Formula & Space group & System & Functional & Calculated bandgap energy [eV] \\
\hline
Pu₃Si₂ & P4/mbm & - & HSE & 0.00 \\
Sc₃IrO & R-3c & - & GGA-PBEsol & 0.00 \\
InGa4AlP6 & Pmm2 & +2% uniaxial strain along [001] & GGA-PBEsol & 1.34 \\
Zr₂Ti₂S₇Se & Cm & - & HSE & 0.65 \\